Calculated properties

An O atom (bonded to 2 In and 1 Zn; 2.50 Å from the defect) at an O vacancy holding one H (charge +1; as H on metal; the missing O was bonded to 2 In and 2 Ga; nearest metals Ga at 1.9 Å, In at 2.2 Å, Ga at 2.6 Å, In at 2.8 Å and In at 3.5 Å) in melt-quenched amorphous InGaZnO₄ (quench rate 270 K/ps) was studied in r2SCAN meta-GGA (remark: such values missed their lab check; a learned potential made the glass), where its ¹⁷O NMR quadrupolar coupling parameter C_Q equals 4.49 MHz and its η (EFG) equals 0.52.
a vacuum-separated HfO₂ (111) slab containing 5 cation layers and constructed from the monoclinic structure (space group P21/c) (double-sided HF adsorption, 4 per side per 49 Å² cell) was studied in r²SCAN+rVV10 (remark: not checked against measurements), where its average nearest-neighbour bond length in cation plane 1 counted inwards from the surface (mean of upper and lower faces) equals 2.098 angstrom, its average nearest-neighbour bond length in cation plane 2 counted inwards from the surface (mean of upper and lower faces) equals 2.126 angstrom and its average nearest-neighbour bond length in cation plane 3 counted inwards from the surface (mean of upper and lower faces) equals 2.126 angstrom.
The etch step (*Si)2(*SiH)SiH + HF(g) → (*Si)2(*SiH)SiF + H2(g) (HF replacing H) on Si(100) 2×1 with both atoms of every dimer bearing one H (in-plane supercell area: 1.18 nm2) was studied in r²SCAN+rVV10, where its product-state length of the new Si-F bond equals 1.61 angstrom.
the reaction BC* → B* + C* on Al-terminated Al3Ta(110) was studied in optB88-vdW//rev-vdW-DF2 (remark: the same calculation in rev-vdW-DF2 missed its lab check), where its activation energy from the adsorbed reactant equals 2.13 eV.